Rb2NaInF6 (Fm-3m) by HSE06, of the electrons alone, at long wavelengths => n_max − n_min 0.000, optical refractive index 1.420
Ca1 Cl2 Cs1 I1 (I4/mcm, tetragonal) by r²SCAN+rVV10 => net spin moment 0.00 μB/atom
Hg2 Pb1 S2 Se1 (P1, triclinic) by HSE06+D3 => E_f -0.34 eV per atom
Cl2 O3 Te1 Zn2 (P21/m, monoclinic) by r²SCAN+rVV10 => net spin moment 0.00 μB/atom
KNa5H5F (Pmmn) by r²SCAN+rVV10 => V/N 14.7 Å3/atom
Ta2WH2 (I4/mmm) by the learned potential PET-MAD, at its own relaxed structure and not DFT's => average atomic volume calculated with a machine-learning force field (MLFF) 11.34 Å3/atom, formation energy predicted by a machine-learning potential -0.135 eV per atom, energy relative to competing phases (MLIP) -1 meV per atom
CaFe2O4-type BaLa2O4 by r2SCAN => ε(0) 28.1
Au2 Cs1 F7 (Cc, monoclinic) by LDA => V/N 16.8 Å3/atom
K1 Na2 O4 P1 (I-42m, tetragonal) by r²SCAN+rVV10 => E_f -2.42 eV per atom
As1 Bi2 S2 (C2/m, monoclinic) by optB86b-vdW => V/N 25.6 Å3/atom
In2Te2S (Cc) by HSE06 => theoretical minimum direct energy gap 1.97 eV, theoretical band gap with SOC 1.79 eV
I5 La1 Tl2 (P21/m, monoclinic) by r²SCAN+rVV10 (remark: or more) => electron effective mass in the heaviest direction 50 mₑ, hole effective mass in the heaviest direction 50 mₑ